| crystal | space group | theory | electron density-of-states effective mass [mₑ] | closest approach in energy of the next band to the lowest conduction band in the vicinity of the CBM [eV] | lightest principal electron mass [mₑ] | m*_e along the heaviest axis [mₑ] | vertical energy gap from the conduction band edge to the next band up [eV] | density of states effective mass of holes m_dh [mₑ] |
|---|---|---|---|---|---|---|---|---|
| manganese(II) bromide | Pnnm | r2SCAN+U+rVV10 | 0.67 | 0.41 | 0.66 | 0.95 | 0.43 | 2.42 |